First-principles data

SrIrF6 in Fm-3m by r2SCAN meta-GGA -> heat of formation -2.64 eV atom⁻¹
PdAuV2S4 in P-3m1 by r2SCAN meta-GGA -> heat of formation -0.83 eV atom⁻¹